Simulation summary

La2FeScO6 (P4/mmm) was studied in PBE, where its net magnetic moment equals 0.24 μB per atom.
Zn7S6Se (#44) was studied in LDA, where its hole mass (harmonic mean over directions) equals 0.413 m_e.
AlB2N3 (#36) (at 12 GPa) was studied in AM05 (remark: doubtful), where its hole mass (harmonic mean over directions) equals 1.166 m_e.
Within HSE06@PBE, ZrSn3S8 (#166) (-1% uniaxial strain along [0001]) is found to have a theoretical smallest direct gap of 1.585 eV.
ScInN2 (#166) was studied in LDA, where its theoretical smallest direct gap equals 2.554 eV.
Within PBE+D3(BJ), ZrMo2O8 (#164) is found to have a lattice constant a of 5.924 Å, a lattice constant c of 5.830 Å, a density of 3.853 g/cm³ and a mean distance to the nearest neighbour of 1.792 Å. In the lab, ZrMo2O8 (monoclinic, C2/c) shows a density of 4.771 g/cm³ (powder, X-ray density, X-ray diffraction).
LiCuIn2S4 (#82) was studied in PBE, where its elastic Debye temperature equals 272.3 K.
Within LDA, Ag2FBr (#166) (remark: doubtful: it includes the strain energy of another functional's geometry) is found to have a formation energy of -0.67 eV per atom.
TiRuSi (#62) (+1.5% shear strain between [001] and [010]) was studied in PBE, where its mean distance to the nearest neighbour equals 2.491 Å, its shortest distance from Ti to its first shell of neighbours equals 2.699 Å and its longest distance from Ti to its first shell of neighbours equals 3.499 Å.
Within rev-vdW-DF2, MoSn2S6 (#12) (-3.6% biaxial strain in the (001) plane, other dimensions held) is found to have a mean distance to the nearest neighbour of 2.465 Å, a shortest distance from Sn to its first shell of neighbours of 2.521 Å and a longest distance from Sn to its first shell of neighbours of 2.631 Å.
Within PET-OMat-S (machine-learned potential), CoNi3GeSi3 (#6) is found to have a shear modulus (Hill average) of 66.31 GPa, a Young's modulus (Hill average) of 175.2 GPa, a Poisson's ratio (Hill average) of 0.321, a longitudinal speed of sound in a polycrystal of 6.197 km/s, a transverse speed of sound in a polycrystal of 3.179 km/s and an elastic Debye temperature of 458.0 K.
wurtzite SiGe (P63mc) was studied in GW (G₀W₀@PBE), where its theoretical smallest direct gap equals 1.056 eV.
Within SCAN, ReSSe (P-3m1) (remark: doubtful: it includes the strain energy of another functional's geometry) is found to have a formation energy of -0.16 eV per atom.
MgZnTe2 (#156) was studied in PBE+D3, where its mean electron effective mass equals 0.12 electron masses.
Within PBEsol, CaMn2Sb2 (P-3m1) (-2.4% biaxial strain in the (0001) plane, other dimensions held) is found to have a mean distance to the nearest neighbour of 2.672 Å, a shortest distance from Sb to its first shell of neighbours of 2.566 Å and a longest distance from Sb to its first shell of neighbours of 2.658 Å.
4H-SiC (+1.6% biaxial strain in the (11-20) plane) was studied in PBE, where its hole mass (harmonic mean over directions) equals 0.694 m_e. In the lab, unstrained SiC (4H, P63mc) shows a hole mass of 1 m_e (density-of-states).
In3GaO6 (#155) was studied in MACE-MPA-0 (machine-learned potential), where its formation energy equals -1.77 eV per atom.
Within MACE-MPA-0 (machine-learned potential), Al2NP (#160) (-3% uniaxial strain along [1-100]) is found to have an energy relative to the unstrained cell of 5.067 meV/atom and a uniaxial stress, positive in tension of -3.513 GPa.
Within SevenNet-l3i5 (machine-learned potential), Zr5TiN6 (#164) (remark: without LO-TO splitting) is found to have a highest zone-center phonon frequency of 555 cm⁻¹.
Ge6SSe2Te3 (#12) was studied in PW91, where its theoretical band gap equals 0.32 eV.
NiAl3 (#187) was studied in MACE-MPA-0 (machine-learned potential), where its volume equals 14.4 Å³ per atom.
Na6CS (#47) (at 4.5 GPa) was studied in PET-MAD-S 1.6 (machine-learned potential), where its volume equals 22.5 Å³ per atom.
Within LDA, Rb5AgTe3 (#189) (at 1 GPa) is found to have a hole mass (harmonic mean over directions) of 1.795 m_e.
CuSnO2 (#99) was studied in MACE-MPA-0 (machine-learned potential) (remark: doubtful: it includes the strain energy of another functional's geometry), where its formation energy equals -0.95 eV per atom.